{"compound": "zinc-blende BeSe", "space_group": "F-43m", "system": "+3% biaxial strain in the (001) plane", "method": "GGA-PBEsol", "strain-induced change in total energy [meV atom⁻¹]": 12.24, "half-trace of the in-plane stress tensor (compression negative) [GPa]": 3.771}
{"compound": "AlBP2", "space_group": "Pmn2_1", "system": "under uniaxial strain of +1.6% in the [001] direction", "method": "GGA-PBEsol", "calculated VBM–CBM gap [eV]": 0.43}
{"compound": "ZrTi3S8", "space_group": "R-3m", "method": "HSE06", "average volume per atom [Å³/atom]": 20.7}
{"compound": "TiHf2S6", "space_group": "P-3m1", "system": "-1% equibiaxial strain in (0001)", "method": "r2SCAN+D3(BJ)", "strain-induced change in total energy [meV atom⁻¹]": 2.415, "half-trace of the in-plane stress tensor (compression negative) [GPa]": -1.849}